pristine monoclinic HfO2(001), Al atom (bonded to 2 C and Cl, and to O of the surface) of intact adsorbed AlMe2Cl, coverage = 0.95/nm2 / PBEsol ΔSCF on r2SCAN+rVV10 geometries (remark: not checked against measurements; the surface is metastable, as it has a lower form; a bond of the surface opens) / chemical shift of the aluminum 2p3/2 binding energy relative to aluminum bound to 2 C and Cl in vapour-phase dimethylaluminium chloride -1.85 eV
the reaction Rh(hfac)(CO)2* → Rh(CO)2* + hfac* on Rh(100), hfac: hexafluoroacetylacetonate / optB88-vdW//rev-vdW-DF2 (remark: the same calculation in rev-vdW-DF2 missed its lab check; the saddle has no imaginary mode on a rigid slab; the barrier may be too low, as DFT didn't follow the whole path) / activation energy from the adsorbed reactant 0.90 eV / transition-state energy relative to the gas-phase reactant -3.33 eV
interstitial H in amorphous In-W oxide (In:W = 5:1), 165-atom sample no. 5, Fermi level at the conduction band minimum, against ½H2 / HISS (remark: a learned potential made the glass; not checked against measurements) / formation energy of the energetically most favourable site, charge +1 -0.45 eV / defect formation energy at the lowest-energy site (q = -1, only the hydride counted for q = -1) 0.08 eV / formation energy of the charge -1 defect at its most stable site as an OH group with two electrons trapped alongside -0.61 eV
gaseous CrO2(OEt)2, name: diethoxodioxochromium / ωB97X-D3(BJ) / minimum Cr–O distance between central atom and ligand 1.547 Å / longest centre–ligand distance r_max(Cr–O) 1.732 Å / smallest oxygen–chromium–oxygen angle 108 degrees / maximum bond angle θ(O-Cr-O) 112 degrees
decomposition of adsorbed Ir(CH2CH)(C2H4) to adsorbed Ir(CH2CH) and adsorbed C2H4 on the Ir(100) surface / rev-vdW-DF2 (remark: the saddle is mainly another motion than the bond's breaking) / length of the breaking Ir-C bond in the transition state 3.29 Å / abs(ν_imag) at the TS, rigid slab 120 cm-1 / net Bader charge on the adsorbate in the activated complex -0.29 e / zero-point vibrational energy correction to the forward reaction barrier -0.09 eV
clean GaP(110) slab, etch step (*F)(*PH)GaF2 → the surface without it + GaF3(g) (GaF3 leaving; once the site has reacted with 3 HF), 1.25 nm² surface cell / HSE06-D3(BJ)//r2SCAN+rVV10 (remark: not checked against measurements; it's only for a move to another site) / reaction energy with the adsorbed products as the final state 0.05 eV
Br-doped Σ3 (111)[1-10] symmetric tilt grain boundary of fcc Cu, one impurity atom per 0.66 nm² / r2SCAN (remark: not checked against measurements) / E(solute at its most stable site on either fracture surface) − E(solute on a substitutional site in bulk Cu) -4.23 eV
one F atom on free-standing monolayer 1H-WS2 with two S vacancies, one in each face and as close as they can be / transition-state theory on HSE06-D3(BJ) on r2SCAN+rVV10 geometries (remark: not checked against measurements; bonds of the sheet break open; only between two bound sites, not for getting free; rough, by a factor of ten or more; no tunnelling) / log₁₀(k/s⁻¹) for through-sheet barrier crossing from the landing site at 25 °C -32.8 / log₁₀(k/s⁻¹) for through-sheet barrier crossing from the landing site at 400 °C -7.4
SiH2Cl2* → SiHCl2* + H* on Si-terminated IrSi(011) (b < a < c) with 5.1 F nm⁻² preadsorbed, surface cell area 1.57 nm² / harmonic transition-state theory on r2SCAN+rVV10//rev-vdW-DF2 (remark: the same calculation in rev-vdW-DF2 missed its lab check on clean surfaces' barriers; any barrier to entering the layer is left out) / log10 of the reactive uptake coefficient at 300 °C, excluding site blocking by the layer 0.0
AlSb (F-43m) with 6.25% of the Al atoms replaced by Sn (1.1×10²¹ cm⁻³), periodic impurity array (q = 0), undoped r2SCAN+rVV10 latt. params., w/o SOC / LAK on r2SCAN geometries (remark: not checked against measurements; its carriers are neither clearly free nor bound) / energy of the L valley above the CBM (undoped) 0.216 eV / Γ-valley offset from the conduction band edge in the undoped material 0.706 eV
niobium carbide (Fm-3m), bound N–vacancy pair, with the vacancy on the Nb site,, N with 5 Nb in its coordination shell, host C pushed out of the lattice sites / RPBE on rescaled r2SCAN geometries (remark: not checked against measurements) / E_b of interstitial N to the vacancy (no ZPE, E_b > 0 for attraction) 3.74 eV / zero-point-corrected vacancy binding energy E_bind of interstitial N (ZPE from r2SCAN, positive when binding is favorable) 3.77 eV
a-Ga2O3, Ga atom (bonded to 4 O; 3.53 Å from the defect) (the lower in coupling of 2 such) at an O vacancy (charge +2; the missing O was bonded to 4 Ga; nearest metals Ga at 2.1 Å, Ga at 2.1 Å, Ga at 2.3 Å, Ga at 2.4 Å and Ga at 3.1 Å) / HSE06 on r2SCAN geometries (remark: such values missed their lab check; a learned potential made the glass) / C_Q (e²qQ/h) of ⁷¹Ga -17.1 MHz
amorphous 2:3:1 indium-gallium-zinc oxide, Ga atom (bonded to 5 O at 1.88 to 2.10 Å), defect-free quenched configuration #4 / r2SCAN (remark: such values missed their lab check; a learned potential made the glass) / C_Q (e²qQ/h) of ⁷¹Ga 19.7 MHz / electric-field-gradient (EFG) asymmetry η 0.50
normal Si-O bond close to the Si(001)/Si4O5N2 interface, 1.4 Å into the amorphous Si4O5N2 from interface 1, total charge 0, reaction: among the atoms of Si-O + H2, a step that breaks H-H and forms Si-H and O-H / HISS (remark: one path at one site in one model; the products have a lower arrangement; not checked against measurements) / energy of reaction (final minus initial state) 1.53 eV
amorphous 2:1:3 indium-gallium-zinc oxide, O atom (bonded to 1 In, 1 Ga and 2 Zn; 3.94 Å from the defect) at an O vacancy holding two H (charge +2; as one H on metal and a hydroxyl; the missing O was bonded to 2 In and 2 Zn; nearest metals In at 2.1 Å, In at 2.2 Å, Zn at 2.6 Å, Zn at 3.1 Å and Zn at 3.2 Å) / LAK on r2SCAN geometries (remark: such values missed their lab check; a learned potential made the glass) / nuclear quadrupole coupling constant C_Q of ¹⁷O 3.04 MHz
single Cd atom on suspended single-layer 1H-MoTe2 with one V_Te in the top face, where the adatom comes to rest from above, 2D periodic sheet model with 62 atoms / HSE06+rVV10 on r2SCAN+rVV10 geometries / highest occupied level relative to vacuum on the atom side -5.18 eV / LUMO energy relative to the vacuum level on the atom's side -3.87 eV
Si3Ge (P-4m2) with Ga on 0.694% of the Si sites (2.5×10²⁰ cm⁻³), ordered alloy, periodic array of neutral dopants, site beside 2 Si and 2 Ge, at the undoped r2SCAN lattice, site symmetry mm2, no spin-orbit coupling / TASK on r2SCAN geometries (remark: not checked against measurements; another form is close in energy, and other methods may prefer it) / number of free holes per dopant atom 1
adsorbed I atom on the Si-terminated (112) surface of tetragonal MoSi2 carrying 2.4 preadsorbed (CH3)3CN per nm², surface cell area 1.65 nm² / rev-vdW-DF2 (remark: this method missed its lab check on clean surfaces; the clean surface's cell may differ in width) / shift in adsorption energy vs. the clean surface (positive if weaker) 0.19 eV
aqueous oxidation of the Si-Sb bond of Si(OH)3-SbH2 (a cluster model of antimony-doped silicon) by H2O2, reactants plus 3 explicit H2O, etchant conc. 1 M, multistep oxidative route / ωB97M-V/SMD//B3LYP-D4 (remark: this method missed its lab check) / maximum Gibbs energy rise from the reactants or any minimum to a later transition state at 25 °C 102.0 kJ mol⁻¹ / log10(k_Eyring/s⁻¹) per bond at 25 °C with 1 mol/L etchant -5.1 / log_10 of the second-order transition-state theory rate constant per bond in M⁻¹ s⁻¹ (25 °C, dilute limit) -5.1
Ge(111), with one H on each top Ge atom, after adsorbing 4.8 H per nm², 1.25 nm² cell / r2SCAN+rVV10 (remark: a rebuilt layer, which a real surface needn't reach; from a provisional projection) / baseline mean ICOHP per surviving Ge–Ge back bond, prior to modification, surface Ge that goes on to bond 1 added H -5.27 eV / final-state average ICOHP of the unbroken back bonds to Ge of surface Ge atoms having 1 added H neighbours -5.34 eV
Ge vacancy defect near the (001) Ge/GeO2 interface, Δz = 7.9 Å into Ge from interface 1, site with coordination 4 (all Ge) / HISS (remark: one site in one model; a nearby site is lower; a lower state of another sort isn't counted; not converged with the cell's size; the same calculation in HSE06 missed its lab check) / effective correlation energy U (negative for negative-U behavior), charge state -3 0.33 eV
the intermediate in the aqueous cleavage of the Si-N bond of SiH(OH)2-NHSiH3 (a cluster model of silicon nitride) by H3PO4 with H3O⁺, 3 further explicit waters, etchant at 1 mol/L, its parts already together, associative path; at this point: adduct / B3LYP-D4/C-PCM / Si–N distance to the leaving group 1.998 Å
a free-standing (011) film of 8 cation layers cut from polar orthorhombic (Pca21) ZrO2, polar axis c, with 1 HF taken up on each face per 38 Å² cell / r2SCAN+rVV10 (remark: not checked against measurements; the bare film is only metastable; it may have no barrier to the lower form; sensitive to the arrangement of H; only metastable) / ionization energy shift with respect to the bare film (referenced to the bulk band edge, average of both faces) 1.74 eV
hafnon (hafnium silicate), pair made of La at the Hf position and a missing O atom, charge +2, spin 1/2, about C1 symmetry, nucleus: Hf with 8 O at 2.04 to 2.29 Å, 2.1 Å from the atom with the most spin / PBEsol on HSE06 geometries (remark: the defect's images may have set the spin's place) / Voronoi spin population of the atom -0.008 electrons